Within r2SCAN with HSE06's shift, a-Ge–As–Te–Se (30 at.% Ge, 29 at.% As, 29 at.% Te and 12 at.% Se) (remark: a learned potential made the glass; this method failed a lab check: Tauc gap, between like materials) is found to have a calculated Tauc gap energy ET of 0.716 eV.
Within r2SCAN with HSE06's shift, a-Hf0.51Al0.38Zr0.11Ox (remark: a learned potential made the glass) is found to have a calculated Tauc gap energy ET of 5.59 eV and a refractive index at 633 nm of 1.968.
a-Si–Te–Se (30 at.% Si, 55 at.% Te and 15 at.% Se) was studied in r2SCAN with HSE06's shift (remark: a learned potential made the glass; this method failed a lab check: Tauc gap, between like materials), where its calculated Tauc gap energy ET equals 1.21 eV.
Within r2SCAN with HSE06's shift, a-Sb–Te (31 at.% Sb and 69 at.% Te) (remark: a learned potential made the glass; this method failed a lab check: Tauc gap, between like materials) is found to have a calculated Tauc gap energy ET of 0.604 eV.
amorphous Hf65Zr26La9 oxynitride with 43% N was studied in r2SCAN with HSE06's shift (remark: a learned potential made the glass), where its calculated Tauc gap energy ET equals 3.26 eV and its refractive index at 633 nm equals 2.483.
Within r2SCAN with HSE06's shift, amorphous Hf43Zr31Al14Si12 oxide (remark: a learned potential made the glass) is found to have a calculated Tauc gap energy ET of 5.40 eV and a refractive index at 633 nm of 2.013.
a-Ge–Se–S (29 at.% Ge, 46 at.% Se and 25 at.% S) was studied in r2SCAN with HSE06's shift (remark: a learned potential made the glass; this method failed a lab check: Tauc gap, between like materials), where its calculated Tauc gap energy ET equals 1.82 eV.
a-Si0.57Ca0.17Al0.14Ti0.12Ox was studied in r2SCAN with HSE06's shift (remark: a learned potential made the glass), where its calculated Tauc gap energy ET equals 4.86 eV and its refractive index at 633 nm equals 1.628.
Within r2SCAN with HSE06's shift, a-Hf0.55Sc0.45Ox (remark: a learned potential made the glass) is found to have a calculated Tauc gap energy ET of 5.36 eV and a refractive index at 633 nm of 2.101.
Within r2SCAN with HSE06's shift, a-Ag–As–Se (20 at.% Ag, 33 at.% As and 47 at.% Se) (remark: a learned potential made the glass; this method failed a lab check: Tauc gap, between like materials) is found to have a calculated Tauc gap energy ET of 0.908 eV.
Within r2SCAN with HSE06's shift, a-Ti0.67Zr0.2Ta0.13Ox (remark: a learned potential made the glass) is found to have a calculated Tauc gap energy ET of 4.17 eV and a refractive index at 633 nm of 2.326.
Within r2SCAN with HSE06's shift, a-Ge–Sb–Se (16 at.% Ge, 11 at.% Sb and 73 at.% Se) (remark: a learned potential made the glass; this method failed a lab check: Tauc gap, between like materials) is found to have a calculated Tauc gap energy ET of 1.57 eV.
Within r2SCAN with HSE06's shift, amorphous Hf75Y10La8Al7 oxide (remark: a learned potential made the glass) is found to have a calculated Tauc gap energy ET of 5.58 eV and a refractive index at 633 nm of 2.045.
Within r2SCAN with HSE06's shift, a-B0.41Si0.4Ti0.19Ox (remark: a learned potential made the glass) is found to have a calculated Tauc gap energy ET of 5.07 eV and a refractive index at 633 nm of 1.614.
Within r2SCAN with HSE06's shift, amorphous Si38Sr38B24 oxide (remark: a learned potential made the glass) is found to have a calculated Tauc gap energy ET of 6.13 eV and a refractive index at 633 nm of 1.603.
a-As–Te–Se (39 at.% As, 13 at.% Te and 48 at.% Se) was studied in r2SCAN with HSE06's shift (remark: a learned potential made the glass; this method failed a lab check: Tauc gap, between like materials), where its calculated Tauc gap energy ET equals 1.25 eV.
Within r2SCAN with HSE06's shift, a-Zr0.72Ta0.28Ox (remark: a learned potential made the glass) is found to have a calculated Tauc gap energy ET of 4.79 eV and a refractive index at 633 nm of 2.177.
Within r2SCAN with HSE06's shift, a-B0.61Mg0.39Ox (remark: a learned potential made the glass) is found to have a calculated Tauc gap energy ET of 6.81 eV and a refractive index at 633 nm of 1.564.
Within r2SCAN with HSE06's shift, amorphous Nb32Ta7Te61 oxide (remark: a learned potential made the glass) is found to have a calculated Tauc gap energy ET of 3.66 eV and a refractive index at 633 nm of 2.190.
amorphous Ge25Sb20Si7Te48 was studied in r2SCAN with HSE06's shift (remark: a learned potential made the glass; this method failed a lab check: Tauc gap, between like materials), where its calculated Tauc gap energy ET equals 0.608 eV.
Within r2SCAN with HSE06's shift, a-Hf0.49Mg0.25Zr0.14Nb0.12Ox (remark: a learned potential made the glass) is found to have a calculated Tauc gap energy ET of 4.62 eV and a refractive index at 633 nm of 2.050.
Within r2SCAN with HSE06's shift, amorphous Ti49Al36Ge15 oxide (remark: a learned potential made the glass) is found to have a calculated Tauc gap energy ET of 4.16 eV and a refractive index at 633 nm of 2.058.
a-Si0.63Al0.27B0.1Ox was studied in r2SCAN with HSE06's shift (remark: a learned potential made the glass), where its calculated Tauc gap energy ET equals 6.92 eV and its refractive index at 633 nm equals 1.512.
Within r2SCAN with HSE06's shift, a-Ge–Si–S (17 at.% Ge, 33 at.% Si and 50 at.% S) (remark: a learned potential made the glass; this method failed a lab check: Tauc gap, between like materials) is found to have a calculated Tauc gap energy ET of 1.80 eV.
Within r2SCAN with HSE06's shift, a-Ge–Si–S (48 at.% Ge, 16 at.% Si and 36 at.% S) (remark: a learned potential made the glass; this method failed a lab check: Tauc gap, between like materials) is found to have a calculated Tauc gap energy ET of 0.827 eV.
a-Zr0.64Sr0.21La0.15Ox was studied in r2SCAN with HSE06's shift (remark: a learned potential made the glass), where its calculated Tauc gap energy ET equals 5.24 eV and its refractive index at 633 nm equals 2.051.
a-Ge–Te–S (40 at.% Ge, 43 at.% Te and 17 at.% S) was studied in r2SCAN with HSE06's shift (remark: a learned potential made the glass; this method failed a lab check: Tauc gap, between like materials), where its calculated Tauc gap energy ET equals 0.560 eV.
Within r2SCAN with HSE06's shift, a-Ge–Te–S (47 at.% Ge, 24 at.% Te and 29 at.% S) (remark: a learned potential made the glass; this method failed a lab check: Tauc gap, between like materials) is found to have a calculated Tauc gap energy ET of 0.618 eV.
amorphous Si92Al8 oxynitride with 35% N was studied in r2SCAN with HSE06's shift (remark: a learned potential made the glass), where its calculated Tauc gap energy ET equals 5.48 eV and its refractive index at 633 nm equals 1.695.
amorphous Sc50Ta33Hf17 oxide was studied in r2SCAN with HSE06's shift (remark: a learned potential made the glass), where its calculated Tauc gap energy ET equals 4.92 eV and its refractive index at 633 nm equals 2.128.
Within r2SCAN with HSE06's shift, a-Ge–Sb–Te–S (14 at.% Ge, 19 at.% Sb, 36 at.% Te and 31 at.% S) (remark: a learned potential made the glass; this method failed a lab check: Tauc gap, between like materials) is found to have a calculated Tauc gap energy ET of 1.15 eV.
amorphous Sb45Ge15Te27Se13 was studied in r2SCAN with HSE06's shift (remark: a learned potential made the glass; this method failed a lab check: Tauc gap, between like materials), where its calculated Tauc gap energy ET equals 0.454 eV.